Computed values

Formula & Case & Method & Remark & Result \\
\hline
clean (001) surface of monoclinic HfO$_{2}$ & ordered monolayer of the carboxylic acid C12H22O2 (R-COOH → RCOO* + H*, R = undec-10-enyl, H* on a surface anion) & r2SCAN+rVV10 on rev-vdW-DF2 geometries & this kind of calculation missed its lab check; at one density or more, includes a rearrangement of the surface & grafting density that minimizes the energy per molecule (candidates 2.53 and 3.79) 2.53 molecules/nm² \\
bare WC(0001), ending in W & ordered monolayer of the amine C18H39N (R-NH2 → RNH2*, R = octadecyl) & BEEF-vdW on rev-vdW-DF2 geometries & this kind of calculation missed its lab check & SAM packing density with the lowest energy per adsorbate (3.9 vs 4.55 vs 5.47) 3.90 molecules/nm² \\